First-principles data

| Formula | Symmetry | Case | Functional | Remark | Result | experiment |
|---|---|---|---|---|---|---|
| black As | - | - | HSE06 + spin-orbit coupling | - | σ/τ at zero doping and T = 300 K 0.0055 ×10¹⁸ per Ω m s; σ/τ at zero doping and T = 600 K 0.21 ×10¹⁸ per Ω m s; σ/τ at zero doping and T = 900 K 0.97 ×10¹⁸ per Ω m s | - |
| La$_2$MgTiO$_6$ | #14 | p-type conduction | r²SCAN + spin-orbit coupling | - | S at carrier concentration 1e+18 cm⁻³ and T = 600 K 782 μV/K; S at carrier concentration 1e+19 cm⁻³ and T = 600 K 584 μV/K; S at carrier concentration 1e+20 cm⁻³ and T = 600 K 388 μV/K; S at carrier concentration 1e+21 cm⁻³ and T = 600 K 207 μV/K | - |
| Zn$_2$SiO$_5$ | #44 | O 1s core level | DFT-HSE06 | - | BE relative to the VBM 529.03 eV | - |
| CrAsS3 | Pnma | - | r²SCAN+rVV10 | - | mean phonon frequency ⟨ω⟩ for Cr atoms 234 cm^-1; mean phonon frequency ⟨ω⟩ for As atoms 149 cm^-1; mean phonon frequency ⟨ω⟩ for S atoms 261 cm^-1 | - |
| AgCuHgSiSe$_4$ | #82 | for T = 300 K | DFT-r2SCAN | - | cubic-to-harmonic force ratio in percent at classical thermal displacements 23; percentage of the inverse lifetime of heat-carrying phonons due to four-phonon collisions 32; percentage contribution of tunneling to thermal conductivity 17 | - |
| La$_2$Zr$_2$O$_7$ | #12 | - | DFT-r2SCAN | - | optical dielectric constant 3.60; ε$_{ion}$ 8.35; refractive index n 1.90; double refraction 0.060; optical reflectivity at photon energies below E$_g$ 0.096; α$_e$ 22.2 Å³ per formula unit | - |
| WMo$_2$Te$_4$Se$_2$ | #156 | p-type conduction | HSE06 + spin-orbit coupling | - | S at carrier concentration 1e+18 cm⁻³ and T = 600 K 572 μV/K; S at carrier concentration 1e+19 cm⁻³ and T = 600 K 402 μV/K; S at carrier concentration 1e+20 cm⁻³ and T = 600 K 209 μV/K; S at carrier concentration 1e+21 cm⁻³ and T = 600 K 87 μV/K | - |
| CdPo | F-43m | - | r²SCAN+rVV10 | - | rms vibrational amplitude of cadmium along a single axis at T = 298 K 0.185 Å; rms vibrational amplitude of polonium along a single axis at T = 298 K 0.156 Å | - |
| YPdSn | #189 | - | PBEsol + spin-orbit coupling | - | SC transition temperature (mu star = 0.10) 0.00 K; SC transition temperature (mu star = 0.16) 0.00 K | - |
| TbBi$_2$O$_4$Br | #123 | - | DFT-r2SCAN | - | distance between the nearest bismuth and oxygen atoms 2.23 Å; distance between the nearest terbium and oxygen atoms 2.39 Å; distance between the nearest bismuth and bromine atoms 3.49 Å | - |
| BaV$_2$O$_2$F$_8$ | #2 | - | r²SCAN and r²SCAN+rVV10 | - | optical dielectric constant 2.72; ε$_{ion}$ 4.89; refractive index n 1.65; double refraction 0.045; optical reflectivity at photon energies below E$_g$ 0.060; α$_e$ 14.8 Å³ per formula unit | - |
| 2H-SiC | P63mc | - | DFT-HSE06 | - | optical dielectric constant 6.44; refractive index n 2.54; double refraction 0.061; optical reflectivity at photon energies below E$_g$ 0.189; α$_e$ 3.18 Å³ per formula unit | electronic permittivity 6.51 (2H, in the basal plane), refractive index 2.6686 (2H, at 500 nm); SiC (α (4H or 6H)): size of the birefringence 0.043 (single crystal, at 589 nm) |
| InAlO3 | P63/mmc | holes | r²SCAN + spin-orbit coupling | - | S at carrier concentration 1e+18 cm⁻³ and T = 900 K 871 μV/K; S at carrier concentration 1e+19 cm⁻³ and T = 900 K 673 μV/K; S at carrier concentration 1e+20 cm⁻³ and T = 900 K 475 μV/K; S at carrier concentration 1e+21 cm⁻³ and T = 900 K 279 μV/K | - |
| Dy$_2$Zn(SO$_4$)$_2$(TeO$_3$)$_2$ | #2 | - | DFT-r2SCAN | - | root-mean-square displacement of tellurium atoms along a at 298 K 0.076 Å; Te rms displacement from equilibrium along b, ⟨u_b²⟩^(1/2), at 298 K 0.084 Å; r.m.s. amplitude of thermal vibration of Te along the c-axis at T = 298 K 0.079 Å; root-mean-square displacement of sulfur atoms along a at 298 K 0.090 Å; S rms displacement from equilibrium along b, ⟨u_b²⟩^(1/2), at 298 K 0.078 Å; r.m.s. amplitude of thermal vibration of S along the c-axis at T = 298 K 0.076 Å | - |
| Y$_4$MnOSe$_6$ | #186 | - | DFT-r2SCAN | - | upper limit of the energy barrier to polarisation reversal 177 meV/atom; upper bound on the polar well depth 177 meV/atom; upper limit of the intrinsic coercive field 141 MV/cm; nonpolar reference energy per atom above the polar state 177 meV/atom | - |
| K$_3$Ag$_3$As$_2$ | #166 | - | r²SCAN+rVV10 | - | rms vibrational amplitude of potassium along a single axis at T = 298 K 0.165 Å; rms vibrational amplitude of silver along a single axis at T = 298 K 0.132 Å; rms vibrational amplitude of arsenic along a single axis at T = 298 K 0.125 Å | - |
| AgMgRhF$_6$ | #163 | electron carriers | r²SCAN + spin-orbit coupling | The electrons are so heavy that they may hop rather than move in bands, which the calculation assumes | S at carrier concentration 1e+18 cm⁻³ and T = 600 K -838 μV/K; S at carrier concentration 1e+19 cm⁻³ and T = 600 K -640 μV/K; S at carrier concentration 1e+20 cm⁻³ and T = 600 K -441 μV/K; S at carrier concentration 1e+21 cm⁻³ and T = 600 K -242 μV/K | - |
| CdZnS2 | I-42d | - | DFT-r2SCAN | signs depend on the cell's orientation | electronic contribution to the Pockels coefficient r$_{63}$ -1.72 pm/V; electronic contribution to the Pockels coefficient r$_{41}$ -1.74 pm/V | - |
| LiScP$_2$O$_7$ | #4 | - | DFT-r2SCAN | - | isochoric specific heat capacity (298 K) 0.777 J/(g K) | - |
| AsPS$_3$ | #46 | - | r²SCAN and r²SCAN+rVV10 | - | ε$_s$ 6.8 | - |
| Mg$_3$Al$_2$N$_4$ | #15 | - | DFT-r2SCAN | - | computed E$_g$ 3.47 eV | - |
| Y(SeO$_3$)F | #11 | - | DFT-r2SCAN | - | vibrational free energy at 50 K 60 meV/atom; vibrational free energy at 100 K 57 meV/atom; vibrational free energy at 200 K 44 meV/atom; vibrational free energy at 298 K 22 meV/atom; vibrational free energy at 600 K -80 meV/atom; vibrational free energy at 1000 K -272 meV/atom | - |
| NH$_4$Be$_2$(BO$_3$)F$_2$ | #146 | - | r²SCAN+rVV10 | - | formation energy per atom -2.09 eV per atom | - |
| HgZn$_3$Se$_4$ | #31 | - | DFT-r2SCAN | - | refractive index for light polarized along the a axis 2.676; n$_b$ 2.658; refractive index for polarisation parallel to the c-axis 2.698 | - |
| SrCoRuO$_5$ | #15 | - | r²SCAN+U and HSE06 | - | ε$_s$ 37.0 | - |
| Ag$_3$VSe$_2$S$_2$ | #35 | - | r²SCAN+rVV10 and r²SCAN | signs depend on the cell's orientation | piezoelectric strain tensor component d$_{15}$ 18.4 pC/N; piezoelectric strain tensor component d$_{24}$ -18.3 pC/N; piezoelectric strain tensor component d$_{31}$ 7.4 pC/N; piezoelectric strain tensor component d$_{32}$ -6.3 pC/N; piezoelectric strain tensor component d$_{33}$ 0.1 pC/N | - |
| orthorhombic CrB | - | - | DFT-r2SCAN | - | root-mean-square displacement of chromium atoms along a at 298 K 0.047 Å; Cr rms displacement from equilibrium along b, ⟨u_b²⟩^(1/2), at 298 K 0.046 Å; r.m.s. amplitude of thermal vibration of Cr along the c-axis at T = 298 K 0.051 Å; root-mean-square displacement of boron atoms along a at 298 K 0.059 Å; B rms displacement from equilibrium along b, ⟨u_b²⟩^(1/2), at 298 K 0.062 Å; r.m.s. amplitude of thermal vibration of B along the c-axis at T = 298 K 0.054 Å | - |
| Lu3BiO3 | C2/m | - | r²SCAN + spin-orbit coupling | The undoped crystal's own electrons and holes change the coefficient by 10 μV/K or more up to 10¹⁸ per cm³ at 300 K, up to 10¹⁹ at 600 K and up to 10²⁰ at 900 K, and the second set's often at heavier doping and lower temperature too. Those values hang on the gap, and on giving electrons and holes the same relaxation time. r2SCAN usually makes a gap too narrow. HSE06 gives these bands a gap of 0.48 eV | intrinsic S at T = 300 K (DOS scattering model) 491 μV/K; intrinsic S at T = 600 K (DOS scattering model) 289 μV/K; intrinsic S at T = 900 K (DOS scattering model) 229 μV/K | - |
| Bi$_2$Sn$_2$Te$_5$ | #164 | p-type conduction | r²SCAN + spin-orbit coupling | The undoped crystal's own electrons and holes change the coefficient by 10 μV/K or more up to 10¹⁹ per cm³ at 300 K, up to 10²⁰ at 600 K and up to 10²⁰ at 900 K, and the second set's often at heavier doping and lower temperature too. Those values hang on the overlap, and on giving electrons and holes the same relaxation time. r2SCAN can close a real gap. HSE06 gives these bands no gap | S at carrier concentration 1e+18 cm⁻³ and T = 300 K 137 μV/K; S at carrier concentration 1e+19 cm⁻³ and T = 300 K 165 μV/K; S at carrier concentration 1e+20 cm⁻³ and T = 300 K 143 μV/K; S at carrier concentration 1e+21 cm⁻³ and T = 300 K 40 μV/K | - |
| LaAl12O19 | P63mc | - | DFT-r2SCAN | - | volume per atom 9.3 A^3/atom | - |
| KPt$_2$S$_3$ | #166 | for T = 300 K | DFT-r2SCAN | - | median mean free path Λ of thermal energy carriers 38 nm; median group velocity of heat-carrying phonons 2.1 km s⁻¹; median relaxation time of heat-carrying phonons 17 ps | - |
| C8H6CdClN3O3S | P2_1, #4 | - | r²SCAN and r²SCAN+rVV10 | signs depend on the cell's orientation | electronic contribution to the Pockels coefficient r$_{41}$ -0.06 pm/V; electronic contribution to the Pockels coefficient r$_{61}$ -0.03 pm/V; electronic contribution to the Pockels coefficient r$_{12}$ -0.02 pm/V; electronic contribution to the Pockels coefficient r$_{43}$ -0.09 pm/V; electronic contribution to the Pockels coefficient r$_{52}$ -0.04 pm/V; electronic contribution to the Pockels coefficient r$_{63}$ -0.06 pm/V | - |